{"compound": "Si3Ge (P-4m2) doped with bismuth to 1.9×10²⁰ cm⁻³ (1.56% of the germanium sites)", "system": "chemically ordered alloy, periodic neutral impurities, r2SCAN lattice of the undoped host, spin-orbit coupling neglected", "method": "TASK on r2SCAN geometries", "remark": "not checked against measurements", "calculated bandgap of the undoped material [eV]": 0.757}
{"compound": "S-doped Si (Fd-3m, 3.9×10²⁰ cm⁻³, 0.781 at.% substitutional S)", "system": "periodic charge-neutral doping, pristine r2SCAN lattice constants, SOC not included", "method": "r²SCAN", "remark": "not checked against measurements", "calculated bandgap of the undoped material [eV]": 0.779}
{"compound": "Si3Ge (P-4m2) doped with carbon to 1.9×10²⁰ cm⁻³ (1.56% of the germanium sites)", "system": "chemically ordered alloy, periodic neutral impurities, r2SCAN lattice of the undoped host, spin-orbit coupling neglected", "method": "LAK on r2SCAN geometries", "remark": "not checked against measurements", "calculated bandgap of the undoped material [eV]": 0.929, "calculated occupied–unoccupied gap of the doped cell on the sampled k-grid [eV]": 0.932}
{"compound": "HfS2, P-3m1 phase, with 11.1% of Hf replaced by V (1.7 × 10^21 cm^-3)", "system": "non-SOC calculation, bulk layered phase, ordered array of charge-neutral dopants, undoped lattice constants from r2SCAN+rVV10", "method": "HSE06 on r2SCAN+rVV10 geometries", "remark": "not checked against measurements", "calculated bandgap of the undoped material [eV]": 1.851, "calculated occupied–unoccupied gap of the doped cell on the sampled k-grid [eV]": 0.555}